Calculated properties

Calculations on ZrHfN2 [P-6m2] (on the lattice of ZrTiN2) with DFT (PBEsol) yield a mean NN distance of 2.190 Å and a mean bond length between the Hf site and its 6 nearest neighbours of 2.186 Å.

With DFT (PBEsol), we obtain for ZrWSi4 [F222] (on the lattice of TiWSi4) a mean NN distance of 2.503 Å and a mean bond length between the Zr site and its 14 nearest neighbours of 2.800 Å.

Calculations on O4VW [P21/c, No. 14] (+1.6% biaxial strain in the (010) plane, other dimensions held) with DFT (PBE) yield a mean NN distance of 1.977 Å, a distance from tungsten to the closest atom in its first coordination shell of 1.948 Å and a largest W–ligand distance in the first coordination shell of 2.010 Å.

With DFT (PBE), we obtain for AlO6Sc3 [Cm, No. 8] (on the lattice of Ga3AlO6) a mean NN distance of 1.858 Å and an average Sc-site bond length (first coordination sphere) of 2.016 Å.

With DFT (PBEsol), we obtain for BCT-OZn (-2.25% uniaxial strain along [100], other dimensions held) a mean NN distance of 1.928 Å, a distance from zinc to the closest atom in its first coordination shell of 1.928 Å and a largest Zn–ligand distance in the first coordination shell of 2.002 Å.

With DFT (PBEsol), we obtain for beta-cristobalite-type GeO2 [I-42d, No. 122] (remark: doubtful) a mean NN distance of 1.771 Å and a mean bond length between the Ge site and its 4 nearest neighbours of 1.771 Å.

With r2SCAN+rVV10, we obtain for AlPSe3 [R-3, No. 148] (on the lattice of FePSe3) a mean NN distance of 2.349 Å and a mean bond length between the Al site and its 6 nearest neighbours of 2.499 Å.

Calculations on PtSe6Sn2 [P-3m1, No. 164] (on the lattice of Sn2PtS6) with PBE+D3(BJ) yield a mean NN distance of 2.603 Å and a mean bond length between the Se site and its 3 nearest neighbours of 2.603 Å.

With DFT (PBEsol), we obtain for GeHf2O8Zr [Pmm2, No. 25] (on the lattice of Hf2ZrNbO8) a mean NN distance of 2.028 Å and a mean bond length between the Ge site and its 4 nearest neighbours of 1.994 Å.

With PBE+D3(BJ), we obtain for 2H-PbI2 [P-3m1] (-2.25% biaxial strain in the (0001) plane, other dimensions held) a mean NN distance of 3.218 Å, a distance from lead to the closest atom in its first coordination shell of 3.218 Å and a largest Pb–ligand distance in the first coordination shell of 3.218 Å.

Calculations on zeta′-Au5Sn (+2% uniaxial strain along [11-20], other dimensions held) with DFT (PBE) yield a mean NN distance of 2.950 Å, a distance from tin to the closest atom in its first coordination shell of 2.997 Å and a largest Sn–ligand distance in the first coordination shell of 3.056 Å.

With DFT (PBE), we obtain for an atomically thin sheet of MoS4W (+1% biaxial strain in its plane) a mean NN distance of 2.420 Å, a z_max − z_min of the atomic positions of 3.112 Å, a distance from molybdenum to the closest atom in its first coordination shell of 2.422 Å and a largest Mo–ligand distance in the first coordination shell of 2.429 Å.